Crystal; Case; Theory; Remark; Passivation reaction energy (negative if exothermic) exchanging atoms with Si and α-Ga (Fermi level at mid-gap of Al0.25Ga0.75N) [eV]
Ga dangling bond (backed by three N) with Si in place of the Ga near the interface of SiO2 on the polar faces of Al0.25Ga0.75N; 0.6 Å from interface 1 on the Al₀.₂₅Ga₀.₇₅N side, metal-face Al₀.₂₅Ga₀.₇₅N(0001) in contact with SiO₂; r2SCAN; "one site in one model; its depth differs with its charge; not checked against measurements"; -0.18